boron monoarsenide in F4̄3m, Ge_B substitutional defect at a 30° Shockley partial with As core, Burgers vector 1/6⟨112⟩, line along ⟨110⟩, glide plane (111), core structure: glide set, with its core atoms paired along the line, one defect per 13.5 Å of line | HSE06 on r²SCAN geometries (remark: not checked against measurements; includes the potential of a charged line, which depends on the cell) | core-site defect level (+1/-1) above bulk Ev: 0.82 eV
cadmium(II) telluride in F4̄3m, Al on Cd's site at the Te core of the Frank partial of interstitial type, (111) stacking fault bounded by a 1/3⟨111⟩ partial running along ⟨110⟩, minimum-energy core found, linear defect density 1 per 18.5 Å | HSE06 on r²SCAN geometries (remark: not checked against measurements; includes the potential of a charged line, which depends on the cell) | core-site defect level (+1/-1) above bulk Ev: 1.06 eV
elemental silicon in Fd3̄m, Lomer edge dislocation with an Hf interstitial, Burgers vector 1/2⟨110⟩, line along ⟨110⟩, glide plane (001), core structure: 5/7 ring, one defect per 15.4 Å of line | HSE06 on r²SCAN geometries (remark: not checked against measurements; the crystal between the cell's cores is strongly sheared) | charge transition level ε(0/-1) in the bulk, relative to the VBM: 1.10 eV
gallium monoarsenide in F4̄3m, Ni on Ga's site at the As core of the perfect 60° dislocation, Burgers vector 1/2⟨110⟩, line along ⟨110⟩, glide plane (111), core structure: glide set, with a 5/7 ring and a single period, one defect per 16.0 Å of line | r2SCAN meta-GGA (remark: not checked against measurements; an electronic state is unsure) | charge transition level ε(0/-1) in the bulk, relative to the VBM: 0.29 eV
carborundum in F4̄3m, chromium replacing silicon at the carbon core of the Lomer edge dislocation, Burgers vector 1/2⟨110⟩, line along ⟨110⟩, glide plane (001), core structure: 5/7 ring, one defect per 12.3 Å of line | r2SCAN meta-GGA (remark: not checked against measurements; the crystal between the cell's cores is strongly sheared) | core-site defect level (0/-1) above bulk Ev: 1.25 eV | charge transition level ε(+1/0) in the bulk, relative to the VBM: 0.07 eV
indium monophosphide in F4̄3m, In_P substitutional defect at a 90° Shockley partial with P core, Burgers vector 1/6⟨112⟩, line along ⟨110⟩, glide plane (111), core structure: glide set, with the double-period reconstruction, one defect per 16.7 Å of line | r2SCAN meta-GGA (remark: not checked against measurements) | core-site defect level (0/-1) above bulk Ev: 0.66 eV | core-site defect level (-1/-2) above bulk Ev: 0.88 eV | charge transition level ε(+1/0) in the bulk, relative to the VBM: 0.49 eV | charge transition level ε(0/-1) in the bulk, relative to the VBM: 0.75 eV
aluminium antimonide in F4̄3m, Au_Al substitutional defect at a 90° Shockley partial with Sb core, Burgers vector 1/6⟨112⟩, line along ⟨110⟩, glide plane (111), core structure: glide set, with the double-period reconstruction, one defect per 17.5 Å of line | HSE06 on r²SCAN geometries (remark: not checked against measurements; includes the potential of a charged line, which depends on the cell) | core-site defect level (-1/-2) above bulk Ev: 0.66 eV
zinc monoxide in P6₃mc, Zn vacancy at the a-type threading edge dislocation, Burgers vector 1/3⟨11-20⟩, line along [0001], glide plane (1-100), core structure: 8 ring, one defect per 10.4 Å of line | r2SCAN meta-GGA (remark: not checked against measurements) | core-site defect level (0/-1) above bulk Ev: 0.25 eV | core-site defect level (-1/-2) above bulk Ev: 0.89 eV | charge transition level ε(0/-1) in the bulk, relative to the VBM: 0.21 eV | charge transition level ε(-1/-2) in the bulk, relative to the VBM: 0.54 eV
gallium mononitride in P6₃mc, sodium interstitial at an a-type edge dislocation threading along [0001], Burgers vector 1/3⟨11-20⟩, line along [0001], glide plane (1-100), core structure: 8 ring, one defect per 10.4 Å of line | r2SCAN meta-GGA (remark: not checked against measurements) | core-site defect level (+1/-1) above bulk Ev: 1.59 eV
aluminium nitride in P6₃mc, lithium interstitial at an a-type edge dislocation threading along [0001], Burgers vector 1/3⟨11-20⟩, line along [0001], glide plane (1-100), core structure: 4 ring, one defect per 10.0 Å of line | r2SCAN meta-GGA (remark: not checked against measurements) | core-site defect level (+1/0) above bulk Ev: 2.20 eV | core-site defect level (0/-1) above bulk Ev: 3.01 eV
aluminium arsenide in F4̄3m, Cu_Al substitutional defect at a 90° Shockley partial with Al core, Burgers vector 1/6⟨112⟩, line along ⟨110⟩, glide plane (111), core structure: glide set, with the double-period reconstruction, one defect per 16.1 Å of line | HSE06 on r²SCAN geometries (remark: not checked against measurements; includes the potential of a charged line, which depends on the cell) | core-site defect level (+2/+1) above bulk Ev: 1.15 eV | core-site defect level (+1/0) above bulk Ev: 1.20 eV
carbon in Fd3̄m, interstitial hydrogen atom at the Frank partial dislocation bounding an extrinsic stacking fault, Burgers vector 1/3⟨111⟩, line along ⟨110⟩, fault plane (111), core structure: 5/7 ring, with every atom fourfold, one defect per 10.1 Å of line | r2SCAN meta-GGA (remark: not checked against measurements) | core-site defect level (+1/0) above bulk Ev: 0.23 eV | core-site defect level (0/-1) above bulk Ev: 2.51 eV | charge transition level ε(+1/0) in the bulk, relative to the VBM: 1.00 eV | charge transition level ε(0/-1) in the bulk, relative to the VBM: 3.39 eV
zinc monosulfide in F4̄3m, S substituting for Zn at the core of the S-core 30° Shockley partial, Burgers vector 1/6⟨112⟩, line along ⟨110⟩, glide plane (111), core structure: glide set, unreconstructed, one defect per 15.2 Å of line | HSE06 on r²SCAN geometries (remark: not checked against measurements) | charge transition level ε(0/-1) in the bulk, relative to the VBM: 1.96 eV | charge transition level ε(-1/-2) in the bulk, relative to the VBM: 2.26 eV